Computed values

Q: What does r2SCAN give for Zr4TiZn3 (space group P4/mmm)?
A: The density of electronic states at ε_F is 0.65 per eV per atom.

Q: What does r2SCAN give for LiHfCO7P (space group No. 31)?
A: The E_coh (SOC) is 6.03 eV atom⁻¹.

Task: estimate the r2SCAN result for TiVMoRh (space group P4mm).
Answer: Drude plasma energy ħΩ_p 2.80 eV, square root of the mean-square Fermi velocity 3.31 ×10⁵ m/s, interconnect figure of merit ρλ 22.9 ×10⁻¹⁶ Ω m², ħω_p,min 2.44 eV, highest plasma frequency ω_p in any direction 2.96 eV and figure of merit ρλ along the optimal transport axis 20.7 ×10⁻¹⁶ Ω m²

Task: estimate the r2SCAN+rVV10 result for ZnC4N2F18As2 (space group No. 14).
Answer: linear pressure coefficient of E_g -20.1 meV/GPa, computed change in band gap per unit volumetric strain 0.30 eV, computed hydrostatic deformation potential of the lowest direct gap (dE/d ln V) 0.33 eV and K 15.1 GPa